Li2CoNiO4 [I-4m2] by DFT (PBE) (remark: doubtful: it includes the strain energy of another functional's geometry) => energy per atom with Imma (form 1) set to zero 78.51 meV per atom
Ge2SiN4 [Fd-3m] by DFT (PBEsol) (remark: doubtful) => energy per atom with Imma (form 1) set to zero 79.94 meV per atom